Calculated properties

r²SCAN+D3(BJ)+SOC gives As substituting for S (next to 1 Ge and 2 Sn) in SnGeS3Se (C2/m) (1 in 12) (remark: doubtful: it includes the strain energy of another functional's geometry) a substitution energy of 1.86 eV.
vdW-DF-cx predicts that NbVN2 (P3m1) has a density of states within about 0.4 eV of the Fermi level of 0.583 states/eV per atom.
LDA predicts that the (100) surface plane of magnesium tantalate (P42/mnm) (t_film = 9.5 Å) has an ionization potential of 8.39 eV.
PBE predicts that Fe2CoPd (P4/mmm) has a magnetic moment of 1.94 μB/atom.